Simulation summary

* InZn2AgS4 (I-4): G0W0@r²SCAN (with r²SCAN's spin-orbit coupling added) calculated ΔE_g (direct minus fundamental, SOC-corrected G0W0) 0.00 eV
* ordered ZnTe0.25Se0.75 (P-43m): G0W0@r²SCAN (with r²SCAN's spin-orbit coupling added) calculated ΔE_g (direct minus fundamental, SOC-corrected G0W0) 0.00 eV